DFT results

Compound	Symmetry	Case	observed	Theory	Remark	Calculated minimum direct band gap [eV]
AuBaBiSe₃(010) slab	P2₁/m	8.5 Å slab	-	HSE	doubtful: the cells may differ in a second way, such as a distortion that only some of them made, so their differences needn't come from the stated change	1.969
InGa3N2As2	Cm	(010) surface, 5.4 Å film	-	GGA-PBEsol	-	0.705
MoN₃Y(110) slab	P2₁/m	11.9 Å slab	-	vdW-DF-cx	-	1.463
KRhSe₂(101̄0) slab	P3̄m1	16.5 Å slab	-	optB88-vdW	-	0.515
AlGa₄Sb₅	I4̄m2	-	Al0.2Ga0.8Sb (alloy, F-43m): band gap 0.94 eV (300 K, cast ingot, p-type 8.6e17 to 2.8e18 cm-3, optical)	HSE	-	0.943
MgPb₃S₂Se₂(101̄0) slab	R3̄m	3.6 Å slab	-	DFT-LDA	-	0.249
HfSe₃Tl₂	P2₁/m	isolated sheet, layer count 1	-	HISS+SOC	-	1.653
Cd₂MgSTe₂(010) slab	Cm	11.0 Å slab	-	HSE	-	2.629
AsSbTe₃	Pnma	isolated sheet, layer count 1	-	r2SCAN+D3(BJ)-ATM	-	1.200
RbIrTe2	R-3m	(11-20) surface, 10.3 Å film	-	WC	doubtful: the gap is so narrow that the bands may be crossed or inverted	0.192
Ag₃BrI₂	Imm2	-	-	GGA-PBEsol	-	1.057
Mo₃RbSe₃(0001) slab	P6₃/m	8.9 Å slab	-	r2SCAN+D3(BJ)-ATM	-	0.346
Ba2ZnNAs	P21/m	(010) surface, 6.2 Å film	-	HISS	-	0.951
PtSc₆Se₅(010) slab	C2/m	5.7 Å slab	-	HSE	-	0.766
AgBaSbSe₃(110) slab	P2₁/m	11.3 Å slab	-	r²SCAN	-	1.360
AuCl₄K(001) slab	P2₁/c	6.0 Å slab	-	HSE03	-	2.667
I₃In₂Na(001) slab	Immm	7.2 Å slab	-	HSE	-	2.277
Ge₅SSe₃Te(112̄0) slab	R3m	5.9 Å slab	-	HSE	-	1.380
CdHgSe₃Zn(010) slab	Cm	4.2 Å slab	-	HSE	-	2.560
Cd₄SeTe₄Zn	Cm	-	-	HSE	-	1.462
CdMgSe₂	R3̄m	-	-	r²SCAN	-	1.345
Pb2SnS3	Imm2	(010) surface, 8.8 Å film	-	sX-LDA	-	0.542
HgMgS₂	-	(010)-oriented film, roughly 9 angstroms thick, using the ordered phase's crystallographic axes, outermost mercury atoms replaced by lead	-	GGA-PBEsol	doubtful	1.559
Cd₃MgSSe₃(010) slab	Cm	10.6 Å slab	-	HSEsol	-	2.560
Al₂O₆PbZr(112̄0) slab	P3̄m1	3.4 Å slab	-	GGA-PBEsol	-	2.604
Sb2AsS2	C2/m	sheet, 1 layer	-	HISS+SOC	-	1.907
Ba₄Cl₄Si(110) slab	C2/m	13.2 Å slab	-	GGA-PBEsol	-	0.628
Ga₄GeSb₂Te(100) slab	I4̄2m	9.0 Å slab	-	HSE	-	0.543
BiF₄Li	I4₁/a	-	-	r2SCAN+D4	-	5.644
InKS(001) slab	Cmcm	12.0 Å slab	-	GGA-PBEsol	-	1.075
F₆Li₂Pt(100) slab	P4₂/mnm	7.0 Å slab	-	HSE	-	0.359
KPZn(112̄0) slab	P6̄m2	8.1 Å slab	-	r2SCAN+rVV10	-	1.483